Calculated properties

Task: estimate the PET-MAD-S 1.6 (machine-learned potential) result for AuCu2 in I4/mmm.
Answer: volume 13.5 Å³ per atom

Q: What does DFT-r2SCAN give for Nb2CN in R-3m (+1.6% uniaxial strain along [0001])?
A: The volume is 11.2 Å³ per atom.

Q: What does DFT-PBEsol give for SrSnO3 in Imma (remark: doubtful: it includes the strain energy of another functional's geometry)?
A: The formation energy is -2.34 eV per atom.

Q: What does DFT-r2SCAN give for TiWCo4 in F-43m (+2.25% biaxial strain in the (111) plane)?
A: The density of states within about 0.2 eV of the Fermi level is 0.873 states/eV per atom, the spin polarisation near the Fermi level is -20.95 % and the largest spin moment on one atom is 1.684 μB.

Q: What does SevenNet-l3i5 (machine-learned potential) give for ordered In0.5Al1.5O3 in R-3?
A: The formation energy is -2.54 eV per atom.

Q: What does HSE06@PBE give for InAlO3 in C2/m?
A: The calculated band gap is 4.27 eV.

Task: estimate the PBE+D3(BJ) result for In2PI in R3m (at 2 GPa).
Answer: electron effective mass 0.35 electron masses

Q: What does DFT-r2SCAN give for Ba2TiVS6 in P-3m1 (-1% biaxial strain in the (0001) plane) (remark: doubtful)?
A: The density of states within about 0.2 eV of the Fermi level is 0.241 states/eV per atom and the spin polarisation near the Fermi level is 46.14 %.